Computed values

dissociation of MoCl5 into MoCl4 and Cl in the gas phase
functional: PBE0-D3(BJ)//ωB97X-D3(BJ)
remark: not checked against measurements
bond dissociation energy at 0 K: 1.85 eV

amorphous Si40O40N18C10H14 cell representing SiOCN with 11 at.% H, reaction Si-C + H2 → Si-H + H-C of one molecule with one Si-C bond, at one 1.83 Å bond picked as typical, with the attacked Si bonded to 1 O, 1 N and 2 C, and the leaving C to 4 Si at angles of 105°, 107° and 117° to the bond
functional: r²SCAN on r²SCAN+rVV10 geometries
remark: barely checked against measurements; the glass is a bond-switching model; other bonds change too; probably about 0.2 eV too low, to judge by coupled cluster on molecules
transition-state energy (relative to the free gas and the empty glass): 3.23 eV
activation barrier (from the molecule's lowest state beside the bond): 3.28 eV

wurtzite AlN with Sc on 29.2% of the cation sites, stress-free, one quasi-random Al34Sc14N48 cell
functional: HSE06 on r²SCAN+rVV10 geometries
remark: this method missed its lab check
computed band gap (counting any defect levels): 4.66 eV

CCCCC* → CCCC* + C* step on silicon-terminated C54-TiSi2(111)
functional: harmonic transition-state theory on optB88-vdW//rev-vdW-DF2
remark: the same calculation in rev-vdW-DF2 missed its lab check on barriers; the surface itself rearranges; the barrier may be too low, as DFT didn't follow the whole path
log10 of the forward rate constant in s⁻¹ (200 °C): -0.9
log10 of the forward rate constant in s⁻¹ (300 °C): 1.6
log10 of the forward rate constant in s⁻¹ (400 °C): 3.3
log10 of the backward rate constant in s⁻¹ (300 °C, per site at unit coverages): 3.8

amorphous InGaZnO_x (In/Ga/Zn molar ratio 5/1/6), In atom (bonded to 5 O; 2.96 Å from the defect) at interstitial H (charge -1; as H on metal; nearest metals Zn at 1.7 Å, In at 2.0 Å, In at 2.8 Å, In at 3.0 Å and Zn at 3.1 Å)
functional: r2SCAN
remark: such values missed their lab check, which had only other elements; a learned potential made the glass; usually not the lowest form at this charge
quadrupole coupling C_Q of ¹¹⁵In: -164 MHz
field-gradient asymmetry η: 0.16

non-crystalline Ga-Zn oxide of metal composition Ga:Zn = 2:1, O atom (bonded to 2 Ga and 1 Zn; 3.03 Å from the defect) at an O vacancy holding two H (charge +2; as one H on metal and a hydroxyl; the missing O was bonded to 3 Ga; nearest metals Ga at 1.6 Å, Ga at 2.0 Å, Ga at 2.3 Å, Zn at 3.1 Å and Ga at 3.2 Å)
functional: r2SCAN
remark: not checked against measurements; a learned potential made the glass; without the cell's charged background, about 0.2 eV higher per unit of positive charge; with the core hole its sign may differ
initial-state O 1s binding-energy shift (relative to its element's mean in the defect-free film): -0.24 eV
initial-state O 1s binding-energy shift (relative to the same atom without the defect): 0.18 eV

sandwich of non-crystalline Al2O3 between molybdenum (110) slabs enriched in oxygen by 6.2 atoms per nm², mean line of the regular Al atoms 3 to 5.5 Å from the metal in the amorphous Al2O3 in a stack
functional: PBEsol on r²SCAN geometries
remark: one small model of the interface; the stack has a lower, rebuilt form; the frozen core made Al's shifts 12% off in test molecules
standard deviation over atoms of the initial-state Al 2p shift: 0.25 eV

V2H in I41/amd, r2SCAN structure
functional: PBEsol + Boltzmann transport with a constant mean free path
remark: not checked against measurements
transverse orbital magnetoresistance Δρ/ρ (averaged over three axes, with field times mean free path at 100 T nm): 1.8 %
transverse orbital magnetoresistance Δρ/ρ (averaged over three axes, with field times mean free path at 1000 T nm): 37 %
longitudinal orbital magnetoresistance Δρ/ρ (averaged over three axes, with field times mean free path at 100 T nm): 0.85 %
longitudinal orbital magnetoresistance Δρ/ρ (averaged over three axes, with field times mean free path at 1000 T nm): 13 %

phosphorus substituted for aluminum at the coincidence interface of NiAl(110) and oxygen-terminated alpha-quartz SiO2(0001), most stable site, solute coverage 1 atom per 1.74 nm², 15:8 coincidence cell, 30° rotation, SiO2 strained 2.9% and 0.8%
functional: r2SCAN
remark: an idealized interface, with no sites tried inside the SiO2; the partner has distorted
shortest P-Ni distance from the solute: 2.24 Å
shortest P-Al distance from the solute: 2.70 Å
Bader charge of the P solute: -0.75 e
Voronoi volume of the P solute: 12.6 Å³

SiMe3F adsorbed on Ru(0001), with a full layer of H in fcc hollows, molecular adsorption, coverage 0.99 nm⁻²
functional: r²SCAN+rVV10
net Bader charge on the adsorbate: -0.03 e
work function change on adsorption: -0.51 eV

freestanding rutile-type TiO2 (P42/mnm) nanosheet with (001) faces and a thickness of 5 cation layers, pristine surface
functional: HSE06 on r²SCAN+rVV10 geometries
remark: this method missed its lab check; the k-mesh can miss a band edge
ionisation energy (from the bulk band edge, mean of both faces): 6.24 eV

amorphous In-Ga oxide (In:Ga = 2:1), In atom (neighbours O at 2.09, 2.10, 2.12, 2.16 and 2.24 Å; nearest metal In at 3.16 Å; 5.02 Å from the defect) at an O vacancy holding one H (charge 0; as H on metal; the missing O was bonded to 2 In and 1 Ga; nearest metals In at 1.9 Å, In at 2.0 Å, Ga at 2.7 Å, In at 3.4 Å and In at 3.6 Å)
functional: LAK on r²SCAN geometries
remark: not checked against measurements; a learned potential made the glass; it may ionize in a larger cell; the isotropic part lacks core polarization; this form is never the stable one in HSE06
isotropic ¹¹⁵In hyperfine coupling: 109 MHz
principal ¹¹⁵In hyperfine value (smallest in size): 105 MHz
principal ¹¹⁵In hyperfine value (middle in size): 106 MHz
principal ¹¹⁵In hyperfine value (largest in size): 116 MHz